transition-state theory on HSE06-D3(BJ)//r²SCAN+rVV10 run on a-SiO2 (4.1 OH/nm²), reaction O-[C3H9Si]* + GaMe3 → O-GaMe2* + [C3H9Si]Me (GaMe3 = trimethylgallium) at a full inhibitor layer of (dimethylamino)trimethylsilane (bound by SiMe3(NMe2) + H* → SiC3H9* + C2H7N; 2.8 per nm²), less one molecule per cell,, 1.45 nm² slab cell, gas phase at 10 Pa (remark: not checked against measurements; includes a rearrangement of the surface; one patch of a glass that a learned potential made; the slab has a lower form; with estimated vibrations) finished: log10 of net reaction events per site per second at 150 °C, disregarding competing reactions = -22.9, log10 of net reaction events per site per second at 250 °C, disregarding competing reactions = -18.9, log10 of net reaction events per site per second at 350 °C, disregarding competing reactions = -16.2
rev-vdW-DF2//r²SCAN+rVV10 run on clean copper (111) surface, reaction HfCl4 → HfCl3* + Cl* at a full inhibitor layer of CF3C2H4SH (bound by CF3C2H4SH → C3H4SF3* + ½ H2; 6.1 per nm²), less one molecule per cell,, simulation cell cross-section 1.48 nm² (remark: not checked against measurements; the inhibitors move aside, over an unknown barrier; the reference layer relaxed to a lower form) finished: reaction energy from the separated reactants to the adsorbed products = 1.22 eV
rev-vdW-DF2//r²SCAN+rVV10 run on clean molybdenum (110) surface, diethylzinc adsorbed on a full inhibitor layer of butanethiol (bound by BuSH → C4H9S* + ½ H2; 5.9 per nm²), simulation cell cross-section 1.54 nm² (remark: not checked against measurements) finished: molecular ΔE_ads (negative for binding) = -0.35 eV
optB88-vdW//r²SCAN+rVV10 run on bare TiN(100), reaction Ru(tmm)(CO)3 → Ru(tmm)(CO)2* + CO* (Ru(tmm)(CO)3 = tricarbonyl(trimethylenemethane)ruthenium) at a full inhibitor layer of butanoic acid (bound by nPrCOOH → C4H7O2* + ½ H2; 5.6 per nm²), 1.78 nm² cell (remark: not checked against measurements; from a constrained structure, not a true saddle) finished: saddle-point energy relative to the isolated reactants = 4.25 eV, transition-state energy difference between the inhibited and uninhibited surfaces (inhibited − uninhibited, each at its best site) = 4.83 eV
r²SCAN+rVV10 run on clean tungsten (110) surface, reaction MoO2(acac)2 → C10H13MoO6* + H* (by C-H scission; MoO2(acac)2 = bis(acetylacetonato)dioxomolybdenum) at a full inhibitor layer of butanethiol (bound by BuSH → C4H9S* + ½ H2; 6.1 per nm²), less one molecule per cell,, simulation cell cross-section 1.48 nm² (remark: not checked against measurements; the reference layer relaxed to a lower form) finished: reaction energy from the separated reactants to the adsorbed products = 0.08 eV
rev-vdW-DF2//r²SCAN+rVV10 run on clean ruthenium (0001) surface, reaction Ru(EtCp)2 → C14H17Ru* + H* (by C-H scission; Ru(EtCp)2 = bis(ethylcyclopentadienyl)ruthenium) at a full inhibitor layer of benzenethiol (bound by PhSH → C6H5S* + ½ H2; 1.9 per nm²), less one molecule per cell,, simulation cell cross-section 1.57 nm² (remark: not checked against measurements; an unconfirmed saddle; the inhibitors move aside, over an unknown barrier) finished: saddle-point energy relative to the isolated reactants = -1.17 eV, transition-state energy relative to the adsorbed state = 0.65 eV, transition-state energy difference between the inhibited and uninhibited surfaces (inhibited − uninhibited, each at its best site) = 0.67 eV
transition-state theory on rev-vdW-DF2//r²SCAN+rVV10 run on clean cobalt (0001) surface, reaction CoCp(CO)2 → Co(C5H5)(CO)* + CO* (CoCp(CO)2 = dicarbonyl(cyclopentadienyl)cobalt) at a full inhibitor layer of aniline (bound by aniline → C6H6N* + ½ H2; 2.0 per nm²), 1.47 nm² slab cell, gas phase at 10 Pa (remark: not checked against measurements; from a constrained structure, not a true saddle; the inhibitors move aside, over an unknown barrier; the top may be a constrained point on the way into the layer; with estimated vibrations) finished: log10 of net reaction events per site per second at 150 °C, disregarding competing reactions = 1.2, log10 of net reaction events per site per second at 250 °C, disregarding competing reactions = 0.7, log10 of net reaction events per site per second at 350 °C, disregarding competing reactions = 0.4
transition-state theory on rev-vdW-DF2//r²SCAN+rVV10 run on Ge(100)-(2×1), with one H on each dimer atom, reaction Mo(CO)6 → Mo(CO)5* + CO, 1.28 nm² cell, gas at 10 Pa (remark: this method missed its lab check on sticking probabilities) finished: Arrhenius activation energy for reaction from the adsorbed state (250 °C) = 1.33 eV, log k (base 10, k in s⁻¹) for the surface reaction from the adsorbed state at 250 °C = 0.9, log10(k_−1/s⁻¹) for the reverse step at 250 °C = 6.9, log10 of the reaction probability per surface collision at 250 °C = -13.4
transition-state theory on HSE06-D3(BJ)//r²SCAN+rVV10 run on amorphous HfO2 with 6.7 OH per nm², reaction O-H* + Hf(MeCp)2Me2 → O-Hf(MeCp)2Me* + CH4 (Hf(MeCp)2Me2 = dimethylbis(methylcyclopentadienyl)hafnium) at a full inhibitor layer of acetylacetone (enol) (bound by Hacac + OH* → C5H7O2* + H2O; 3.3 per nm²), less one molecule per cell,, 1.19 nm² cell, gas at 10 Pa (remark: not checked against measurements; a surface atom is drawn up, over an unknown barrier; an unconfirmed saddle; one patch of a glass that a learned potential made; with estimated vibrations) finished: Arrhenius activation energy for reaction from the adsorbed state (250 °C) = 1.83 eV, log k (base 10, k in s⁻¹) for the surface reaction from the adsorbed state at 250 °C = -6.4, log10(k_−1/s⁻¹) for the reverse step at 250 °C = -10.9, log10 of the reaction probability per surface collision at 250 °C = -18.1
r²SCAN+rVV10 run on bare β-Mo2N(001), reaction MoCl5 → MoCl4* + Cl*, 1.44 nm² cell (remark: this method missed its lab check on barriers; r2SCAN+rVV10's magnetism here may be an artefact; the slab has a lower form) finished: transition-state energy relative to the adsorbed state = 0.31 eV, saddle-point energy relative to the isolated reactants = -6.94 eV
transition-state theory on rev-vdW-DF2//r²SCAN+rVV10 run on θ-TaN(0001) terminated by a full layer of NH at the next N sites, reaction N-H* + MoF6 → N-MoF5* + HF, 0.89 nm² slab cell, gas phase at 10 Pa (remark: this method missed its lab check on sticking probabilities; includes a rearrangement of the surface; its electronic state is in doubt) finished: log10 of net reaction events per site per second at 150 °C, disregarding competing reactions = -3.1, log10 of net reaction events per site per second at 250 °C, disregarding competing reactions = -2.7, log10 of net reaction events per site per second at 350 °C, disregarding competing reactions = -2.4, log10 of net reaction events per site per second at 450 °C, disregarding competing reactions = -2.2
r²SCAN+rVV10 run on wurtzite CoO(0001) with 5.7 bridging OH per nm² (a model of cobalt's native oxide), reaction HfCp(NMe2)3 → Hf(C5H5)(NMe2)2* + NMe2* (HfCp(NMe2)3 = (cyclopentadienyl)tris(dimethylamido)hafnium), 1.40 nm² cell finished: d_TS(Hf–O) of the bond formed in the reaction = 2.11 Å, d_TS(N–Co) of the bond formed in the reaction = 1.93 Å, Hf–N separation at the saddle point for the bond that breaks = 3.25 Å, lower limit of the transition-state imaginary frequency = 36 cm⁻¹